| crystal | symmetry | functional | remark | mixing enthalpy with respect to I4/m HfTa₄N₄ and I4/m HfTa₄C₄ [meV atom⁻¹] |
|---|---|---|---|---|
| C2 Hf1 N2 Ta4 | C2/m | vdW-DF-cx | doubtful: it includes the strain energy of another functional's geometry | 0.543 |